Compound & Symmetry & System & Theory & Result \\
\hline
InGa$_2$AlAs$_4$ & R3m & Sb$_{As}$ defect (next to 4 Ga), substitution level 1/16 & GGA-PBE & cell parameter a 4.162 angstrom; c lattice constant 40.83 angstrom; average bond length at the dopant site (4 nearest neighbors) 2.635 angstrom; per-atom volume change ΔV/V$_0$ 1.572 % \\
GaAl$_3$O$_6$ & R3 & Sn$_{Al}$ defect (site 2 of 3), x_Sn = 8.33% & GGA-PBE & cell parameter a 4.940 angstrom; c lattice constant 13.41 angstrom; average bond length at the dopant site (6 nearest neighbors) 2.186 angstrom; per-atom volume change ΔV/V$_0$ 4.112 % \\